Crystal; Symmetry; Case; Functional; Remark; Result
α-quartz SiO2; -; S_{O}-H_{i} pair, overall spin moment 1 μB when the defect charge is 0, 0 μB when it is -1, metastable arrangement when it is -1; DFT-HSE06; "one charge is never the lowest (negative U); such values missed their lab check"; "reorganisation energy λ for q = 0, starting at the q = -1 equilibrium geometry 2.31 eV; reorganisation energy λ for q = -1, starting at the q = 0 equilibrium geometry 2.77 eV"
HfZrO4; Pc; Al on Zr's site next to interstitial H, net spin 1 μB at charge -1 and 0 μB at charge -2, in a metastable form at charge -1; DFT-r2SCAN; "one charge is never the lowest (negative U); such values missed their lab check"; "reorganisation energy λ for q = -1, starting at the q = -2 equilibrium geometry 1.60 eV; S_HR in charge state -1, from the geometry of charge state -2 61; effective harmonic phonon energy of the q = -1 potential energy curve in the -1/-2 configuration coordinate diagram 23 meV; reorganisation energy λ for q = -2, starting at the q = -1 equilibrium geometry 2.27 eV; S_HR in charge state -2, from the geometry of charge state -1 70; effective harmonic phonon energy of the q = -2 potential energy curve in the -1/-2 configuration coordinate diagram 30 meV"